Computed values

wurtzite GaN (P63mc), In on Ga's site, in the growth that favours it most / r2SCAN with HSE06 band edges / E_form at the VBM (q = 0) 1.31 eV
Te2Se (P63mc), O substitutional on Se (O_Se), at the chemical potential limit most favorable to the defect / r2SCAN+rVV10 with HSE06 band edges / E_form at the VBM (q = +2) 1.09 eV / E_form at the VBM (q = +1) 1.85 eV / E_form at the VBM (q = 0) 0.87 eV / E_form at the VBM (q = -1) 1.66 eV / E_form at the VBM (q = -2) 2.51 eV
LaAs2P3 (P21/m), Ge substitutional on P (Ge_P), Wyckoff 4f, x = 0.38, y = 0.59, z = 0.02, most favourable chemical potentials for this defect / r2SCAN with HSE06 band edges / E_form at the VBM (q = 0) 0.22 eV / E_form at the VBM (q = -1) 0.24 eV
TiFeRhAl (F-43m), interstitial H atom (H_i), at the chemical potential limit most favorable to the defect / r2SCAN with HSE06 band edges / E_form at the VBM (q = +1) 0.92 eV / E_form at the VBM (q = 0) 2.21 eV
NaP15 (P-1), Se substitutional on P (Se_P), Wyckoff position 2i (0.11, 0.91, 0.35), at the chemical potential limit that most favours the defect / r2SCAN+rVV10 with HSE06 band edges / E_form at the VBM (q = +1) -0.51 eV / E_form at the VBM (q = 0) 0.97 eV / E_form at the VBM (q = -1) 2.76 eV
BaSbO2Cl (Cmcm), K substitutional on Ba (K_Ba), at the chemical potential limit most favorable to the defect / r2SCAN with HSE06 band edges (remark: further charges may be stable) / E_form at the VBM (q = 0) 1.06 eV / E_form at the VBM (q = -1) 1.92 eV
β-MgMoO4 (C2/m), O vacancy, site 8j at 0.14 0.36 0.61, in the growth that favours it most / r2SCAN with HSE06 band edges / E_form at the VBM (q = +2) -4.01 eV / E_form at the VBM (q = +1) -1.20 eV / E_form at the VBM (q = 0) 2.27 eV
CaAgBi (P63mc), Li substitutional on Ca (Li_Ca), at the chemical potential limit most favorable to the defect / r2SCAN+rVV10 with HSE06 band edges / E_form at the VBM (q = 0) -0.04 eV / E_form at the VBM (q = -1) -0.04 eV
AlV3O9 (C2/c), Mg substitutional on Al (Mg_Al), at the chemical potential limit most favorable to the defect / r2SCAN with HSE06 band edges / E_form at the VBM (q = +1) 1.51 eV / E_form at the VBM (q = 0) 2.15 eV / E_form at the VBM (q = -1) 3.00 eV
Cu2MgSiS4 (I-42m), Al substitutional on Si (Al_Si), at the chemical potential limit most favorable to the defect / r2SCAN with HSE06 band edges / E_form at the VBM (q = 0) 1.27 eV / E_form at the VBM (q = -1) 1.47 eV
AsO2 (Pnma), Cl substitutional on O (Cl_O), 4c site (0.25, 0.25, 0.06), most favorable growth conditions for this defect / r2SCAN+rVV10 with HSE06 band edges / E_form at the VBM (q = +1) -0.76 eV / E_form at the VBM (q = 0) 3.10 eV / E_form at the VBM (q = -1) 5.42 eV
Ca5Sn2As6 (Pbam), interstitial H atom (H_i), at the chemical potential limit most favorable to the defect / r2SCAN+rVV10 with HSE06 band edges / E_form at the VBM (q = +1) 0.75 eV / E_form at the VBM (q = -1) 2.13 eV
cristobalite-like GeSe2 (I-42d), O substitutional on Se (O_Se), at the chemical potential limit most favorable to the defect / r2SCAN+rVV10 with HSE06 band edges / E_form at the VBM (q = 0) 0.71 eV / E_form at the VBM (q = -2) 4.94 eV
Cs2Ac2ZrSe6 (C2/m), Zr-on-Ac antisite (Zr_Ac), at the chemical potential limit most favorable to the defect / r2SCAN+rVV10 with HSE06 band edges (remark: further charges may be stable) / E_form at the VBM (q = +2) -1.36 eV / E_form at the VBM (q = +1) -1.64 eV / E_form at the VBM (q = 0) 0.56 eV / E_form at the VBM (q = -1) 3.30 eV
Ba2Ti4O9F2 (C2/m), vacant F site (Va_F), at the chemical potential limit most favorable to the defect / r2SCAN with HSE06 band edges (remark: further charges may be stable) / E_form at the VBM (q = +1) -2.87 eV
brannerite-type MgV2O6 (C2/m), Mg interstitial (Mg_i), at the chemical potential limit most favorable to the defect / r2SCAN with HSE06 band edges (remark: further charges may be stable) / E_form at the VBM (q = +2) -3.21 eV / E_form at the VBM (q = +1) -0.40 eV